Rb2TeO2F4, (110) film, about 10 Å thick ({10-10} on the underlying hexagonal axes), with Cs for the outermost Rb by HISS => ionization energy 7.45 eV